Calculations on an H atom (of a hydroxyl; nearest O at 0.988 and 1.72 Å; its O has Zn at 2.07 Å (which has 5 O), Zn at 2.09 Å (5 O), In at 2.26 Å (7 O)) at interstitial H (charge +1; as a hydroxyl; nearest metals Zn at 2.2 Å, Zn at 2.4 Å, Zn at 2.7 Å, In at 2.7 Å and In at 2.9 Å) in InGaZnO$_4$ (amorphous) with HSE06 on r²SCAN geometries (remark: such values missed their lab check, which had only other elements; a learned potential made the glass) yield a ²H quadrupolar coupling constant (C_Q) of 0.224 MHz and an asymmetry η$_Q$ of the quadrupole coupling tensor of 0.03.